First-principles data

monoclinic HfO₂ [P2₁/c], Si(Hf)–V(O) center, on the O site with 3 Hf neighbours at a mean 2.08 Å, net spin 1 μB at charge -1 and 0 μB at charge -2 by HSE06 hybrid DFT → configuration-coordinate difference ΔQ between the q = -1 and q = -2 equilibrium geometries 2.49 amu^½ Å, largest single-atom relaxation between charge states -1 and -2 0.14 Å
tetragonal molybdenum silicide (MoSi₂) [I4/mmm], randomly distributed substitutional Mo on Si sites, 12.2 per 100 lattice sites, or 18% of the Si sites, begun with parallel moments, atoms at rest, averaged over directions by r2SCAN + Kubo-Greenwood on PBEsol geometries (remark: the true value may be far higher, owing to localization; the host has few or slow carriers, so it may be off severalfold; run without spin, though such a defect may be magnetic; a cell changed shape, which a film might not allow; this functional tends to overestimate metals' moments; relaxed without spin) → spin-up residual resistivity (spin parallel to the initial moments) 690 μΩ cm, residual resistivity ρ_↓ of the spin channel antiparallel to the initial magnetic moments 690 μΩ cm
rutile GeO2 [P42/mnm], Tc on Ge's site, charge +1, spin 1, about C2h symmetry, nucleus: Ge with 6 O at 1.85 to 1.91 Å, 3.48 Å from the atom with the most spin, mean of 4 alike by DD-PBE0 on HSE06 geometries (remark: the ground state is unsure) → ⁷³Ge quadrupolar coupling constant 15.3 MHz, Voronoi spin population of the atom 0.003 electrons
V_O in amorphous In-Ga-Zn-O (In:Ga:Zn = 1:1:2 at. ratio), 162-atom sample no. 7 by HISS + transition-state theory with r2SCAN prefactors (remark: a learned potential made the glass; not checked against measurements; corrected for the glass's own relaxation) → log10 of the diffusion prefactor in cm²/s (charge +2, 100 to 400 °C) -0.8
In-Ga-Zn oxide (amorphous, 1:4:1 metal atomic ratio), O atom (bonded to 1 In, 1 Ga and 1 Zn; 2.71 Å from the defect) at interstitial H (charge -1; as H on metal; nearest metals Zn at 1.8 Å, In at 1.9 Å, Ga at 2.9 Å, Zn at 2.9 Å and In at 3.1 Å) by r2SCAN meta-GGA (remark: not checked against measurements; a learned potential made the glass; usually not the lowest form at this charge; without the cell's charged background, about 0.2 eV higher per unit of positive charge; with the core hole its sign may differ) → O 1s binding energy shift in the initial-state approximation, relative to the O mean in the pristine film -0.30 eV, O 1s binding energy shift without final-state effects, relative to the same atom in the absence of the defect -0.03 eV
amorphous In-Zn oxide (In:Zn = 5:1), O atom (bonded to 4 In; 2.86 Å from the defect) at an O vacancy holding two H (charge 0; as two H on metals; the missing O was bonded to 2 In and 1 Zn; nearest metals Zn at 2.0 Å, In at 2.2 Å, In at 2.5 Å, Zn at 2.7 Å and In at 3.5 Å) by LAK on r2SCAN geometries (remark: such values missed their lab check; a learned potential made the glass; includes a lasting rearrangement of the glass) → NQCC C_Q for ¹⁷O 4.30 MHz
perovskite BaTiO₃ with 1 Mg and 1 W both substituting for Ti per 8 formula units, lowest arrangement found, stress-free, space group Cm by HSE06 on r2SCAN+rVV10 geometries (remark: not checked against measurements) → theoretical band-gap energy 3.0 eV
Ga₂O₃ in the amorphous phase, Ga atom (bonded to 5 O; 3.42 Å from the defect) at an O vacancy (charge 0; the missing O was bonded to 3 Ga; nearest metals Ga at 1.6 Å, Ga at 1.7 Å, Ga at 1.8 Å, Ga at 3.2 Å and Ga at 3.4 Å) by LAK on r2SCAN geometries (remark: such values missed their lab check; a learned potential made the glass) → quadrupole interaction constant C_Q of the ⁷¹Ga nucleus -11.7 MHz
amorphous HfO₂/amorphous In₃GaZn₂O₈ heterostructure, O atom (bonded to 2 Hf at 2.03 to 2.04 Å and 1 Zn at 2.07 Å; 2.4 Å from the defect's centre; 1.5 Å into the amorphous HfO2 from the interface) at an O vacancy with added NH (charge 0; 0.1 Å into the amorphous In3GaZn2O8 from the interface) in a stack by r2SCAN ΔSCF on HSE06 geometries (remark: atoms' shifts narrowly missed their lab check; one small model of the interface; a lower structure may be missing) → O 1s binding energy shift with respect to the same atom without the defect -0.06 eV
amorphous SiO₂ with 4.1 × 10¹⁴ F atoms/cm², etch step (*O)SiF3 + NF3(g) → *ONF2 + SiF4(g) (NF3 breaking the last Si-O back bond; once the site has reacted with 1 HF), at the Si that starts bonded to F at 1.56, F at 1.57, F at 1.57 and O at 1.61 Å, whose 1.61 Å bond breaks, 1.45 nm² cell by r2SCAN+rVV10 (remark: one edge is a state of the slab's back; one patch of a glass that a learned potential made; one site of one small amorphous model; the surface is metastable, as it has a lower form) → E_LUMO − E_vac of the slab (after the step, any gaseous product desorbed) -2.49 eV
4H-SiC, Be(Si)–Ga(Si) center, 4H polytype, charge 0, spin 1/2, on the hexagonal site of Si and the hexagonal site of Si, about C1 symmetry, nucleus: C with 3 Si at 1.85 to 1.87 Å and 1 Be at 1.89 Å, with the most spin by HSE06 hybrid DFT (remark: not fully relaxed; probably depends on the cell's size) → smallest-magnitude principal value of the ¹³C hyperfine tensor 0.18 MHz, principal ¹³C hyperfine coupling constant of intermediate magnitude 0.47 MHz, largest-magnitude principal value of the ¹³C hyperfine tensor 52.4 MHz, core spin-polarisation contribution to the ¹³C Fermi contact term -20.0 MHz
cubic BAs [F-43m], Br on As's site, with the pure elements as reservoirs by HSE06 hybrid DFT (remark: not checked against measurements) → favoured charge state with the Fermi energy at the middle of the band gap 1 e, formation energy (charge +2, Fermi level at VBM) 3.42 eV, formation energy (charge +1, Fermi level at VBM) 4.05 eV
Na atom occupying an Nb site in amorphous NbN, mean over sites by r2SCAN meta-GGA (remark: not checked against measurements; a learned potential made the glass) → E_sub with μ_Na and μ_Nb set to the bulk elements 1.47 eV
BP (F-43m) with Ge on 3.12% of the P sites (1.3×10²¹ cm⁻³), periodic array of neutral dopants, at the undoped r2SCAN lattice by r2SCAN meta-GGA (remark: not checked against measurements) → (E_VBM − EF)_SOC − (E_VBM − EF)_noSOC for the rigid-band pristine host with the same number of holes 0.014 eV
isolated Co adatom at the A step of stepped Zr(0001) (square microfacet) by transition-state theory on PBEsol (remark: the same calculation in r2SCAN+rVV10 missed its lab check on barriers; relaxed in another spin state, of nearly the same energy; functionals disagree on its spin; the prefactor is assumed, and may be tenfold off) → per-path rate constant for interlayer hopping down the step at 25 °C 1.6e+07 s⁻¹, per-path rate constant for interlayer hopping down the step at 100 °C 1.9e+08 s⁻¹, per-path rate constant for interlayer hopping down the step at 250 °C 3.1e+09 s⁻¹, per-path rate constant for interlayer hopping down the step at 400 °C 1.5e+10 s⁻¹
gallium arsenide (GaAs), Ga(As)–S(As) center, charge +1, spin 1, about Cs symmetry, nucleus: As with 4 Ga at 2.45 to 2.47 Å, 4.01 Å from the atom with the most spin, mean of 2 alike by HSE06 hybrid DFT (remark: the ground state is unsure; the isotropic part lacks core polarization; in a test radical the isotropic part was over 25% off the all-electron value) → arsenic-75 hyperfine tensor eigenvalue with the smallest absolute value 2.74 MHz, intermediate-magnitude principal value of the ⁷⁵As hyperfine tensor 4.04 MHz, ⁷⁵As principal hyperfine coupling constant of largest magnitude 38.9 MHz
SiBrI₂* → SiI₂* + Br* on C49 TiSi₂(021) (Si-terminated, a < c < b setting) by harmonic transition-state theory on optB88-vdW//rev-vdW-DF2 (remark: the same calculation in rev-vdW-DF2 missed its lab check on barriers; an adsorbate has partly split; the surface itself rearranges) → log10 kb (s⁻¹ per site, unit coverages) at 300 °C 5.1
amorphous-phase Al₂O₃ with a clean, unfunctionalized surface, etch step CH3Cl(g) → CH3 (on 1 O) + Cl (on 1 Al), with the surface's O-Al and O-Al formed, and O-Al parted (CH3Cl breaking its C-Cl bond), 1.11 nm² cell by transition-state theory on r2SCAN+rVV10 (remark: not checked against measurements; one patch of a glass that a learned potential made) → log10 of the reaction rate per free site in s⁻¹ from the gas phase at 1 Torr and 250 °C 0.5, log10 of the reaction rate per free site in s⁻¹ from the gas phase at 1 Torr and 600 °C 1.3, log10 of the rate constant in s⁻¹ for passage from the adsorbed state through the TS at 25 °C -3.3, log10 of the rate constant in s⁻¹ for passage from the adsorbed state through the TS at 250 °C 3.5, log10 of the rate constant in s⁻¹ for passage from the adsorbed state through the TS at 600 °C 7.1
unpassivated (10-10) face of wurtzite ZnO, ordered monolayer of the phosphonic acid C11H23O3P (R-PO(OH)2 → RPO3H* + H*, R = undec-10-enyl, H* on a surface anion) by BEEF-vdW on rev-vdW-DF2 geometries (remark: not checked against measurements; a small difference, which magnifies errors; at one density or more, protons moved, so the layer isn't quite the equation's product) → ΔE per added molecule (2.39 → 2.98 molecules/nm², ΔE < 0 favorable) -3.9 eV
HfZrO4 [Pc], N on O's site next to W on Hf's site, polar orthorhombic phase, Hf and Zr in alternate (001) planes, charge 0, at a 3-fold site of O, C1 symmetry, local vibrational mode: the only one, mainly a stretch of W-N by PBEsol at r2SCAN's lattice (remark: its lab check passed, but had no case like this) → ω_harm 936 1/cm
ScF3(100) at its fivefold site, reaction Sc* + 3 F* + 2 iPrOH(g) → Sc vacancy + ScF(OiPr)2(g) + 2 HF(g) at a top Sc atom (originally bonded to 5 F), 1.62 nm² cell by r2SCAN+rVV10 (remark: this method missed its lab check on which materials etch; includes a rearrangement of the surface; the vacancy's form may be peculiar to r2SCAN+rVV10) → overall reaction energy per atom removed 6.43 eV
second transition state in the aqueous oxidation of the Si-C bond of Si(OH)F2-CH2SiH3 (a cluster model of SiC or SiCO) by H2O2, 3 further explicit waters, etchant at 1 mol/L, multistep oxidation; at this point: C-O forms, Si-C breaks, O-O breaks and H transfer by B3LYP-D4/C-PCM → length of the Si–C bond to the leaving group 1.980 Å, magnitude of the imaginary vibrational frequency 532 1/cm
orthorhombic nickel silicide (Ni₂Si) [Pnma], Pd(Si) by r2SCAN meta-GGA (remark: not checked against measurements) → solution energy of Pd relative to bulk Pd and bulk Si 1.94 eV
the first transition state in the aqueous cleavage of the Si-N bond of Si(NH2)(OH)2-N(SiH3)2 (a cluster model of silicon nitride) by H3PO4 with H3O⁺, 3 further explicit waters, etchant at 1 mol/L, its parts already together, associative path; at this point: Si-O forms by ωB97M-V/SMD//B3LYP-D4 → Si-N WBO (bond to leaving group) 0.78, IAO-derived charge of the silicon center 1.83 e, IAO partial charge of the leaving nitrogen atom -1.33 e, Wiberg bond order (WBO) of the forming silicon–oxygen bond 0.18